DFT-r2SCAN run on GeO (P212121) finished: bulk modulus B_0 = 30 GPa
DFT-r2SCAN run on PrRuSi (P4/nmm, tetragonal) finished: bulk modulus B_0 = 79 GPa
DFT-r2SCAN run on NaNpO2(OH)2 (P212121) finished: bulk modulus B_0 = 55 GPa
DFT-r2SCAN run on CuGaAl₄ (I4₁/amd, tetragonal) finished: bulk modulus B_0 = 87 GPa
DFT-r2SCAN run on LaSc(AsO₄)₂ (P3̄m1, trigonal) finished: bulk modulus B_0 = 107 GPa
DFT-r2SCAN run on CuZnP2O7 (P-1) finished: bulk modulus B_0 = 126 GPa
DFT-r2SCAN run on BaHg₂ (P6/mmm, hexagonal) finished: bulk modulus B_0 = 27 GPa
DFT-r2SCAN run on CrMnRu₄Ga₂ (P4/mmm, tetragonal) finished: bulk modulus B_0 = 222 GPa
DFT-r2SCAN run on Sm₂CuAs₃O (Pnma, orthorhombic) finished: bulk modulus B_0 = 91 GPa
DFT-r2SCAN run on Pt8In2P (P4/mmm) finished: bulk modulus B_0 = 223 GPa
DFT-r2SCAN run on LaTaON₂ (Pmc2₁, orthorhombic) finished: bulk modulus B_0 = 179 GPa
DFT-r2SCAN run on La2InAl2 (P4/mbm) finished: bulk modulus B_0 = 53 GPa
DFT-r2SCAN run on Ti₆PdAu (Pm3̄, cubic) finished: bulk modulus B_0 = 142 GPa
r²SCAN+rVV10 run on C₁₂H₁₂CdN₄O₅S (P1̄, triclinic) finished: bulk modulus B_0 = 16 GPa
DFT-r2SCAN run on Ca₂Cu₂HfS₅ (C2/m, monoclinic) finished: bulk modulus B_0 = 65 GPa
r²SCAN+rVV10 run on C₁₆H₂₆Cl₂N₂O₁₆ (P1̄, triclinic) finished: bulk modulus B_0 = 21 GPa
DFT-r2SCAN run on Sc₅Au₄Ga (P4/mmm, tetragonal) finished: bulk modulus B_0 = 109 GPa
DFT-r2SCAN run on Rh₇In (Fm3̄m, cubic) finished: bulk modulus B_0 = 248 GPa
r²SCAN+rVV10 run on La₆Sb₃As₂P (C2/m, monoclinic) finished: bulk modulus B_0 = 65 GPa
DFT-r2SCAN run on La2PdZn2 (C2/m) finished: bulk modulus B_0 = 61 GPa
DFT-r2SCAN run on Ca₂PdZn₃ (R3̄m, rhombohedral) finished: bulk modulus B_0 = 66 GPa
DFT-r2SCAN run on Y₅RhS₄ (I4/mmm, tetragonal) finished: bulk modulus B_0 = 92 GPa
DFT-r2SCAN run on Rh6Sn4B (P63/mmc) finished: bulk modulus B_0 = 163 GPa
r²SCAN+U run on NiPtO₂ (R3̄m, rhombohedral) finished: bulk modulus B_0 = 201 GPa
r²SCAN+rVV10 run on Sr₅As₄ (Cmce, orthorhombic) finished: bulk modulus B_0 = 44 GPa
r²SCAN+rVV10 run on Ba₂MgBi₂ (Cmc2₁, orthorhombic) finished: bulk modulus B_0 = 30 GPa
r²SCAN+rVV10 run on Sr2CaLaTe4 (P2/m) finished: bulk modulus B_0 = 43 GPa
r²SCAN+U run on CaSc₂VO₆ (P1, triclinic) finished: bulk modulus B_0 = 168 GPa
DFT-r2SCAN run on half-Heusler HfRhBi finished: bulk modulus B_0 = 139 GPa
r²SCAN+U run on ZnInMoF₆ (P312, trigonal) finished: bulk modulus B_0 = 38 GPa
DFT-r2SCAN run on Pb₂RhF₇ (P2₁/c, monoclinic) finished: bulk modulus B_0 = 58 GPa
DFT-r2SCAN run on LaCu3Al2 (Cmmm) finished: bulk modulus B_0 = 102 GPa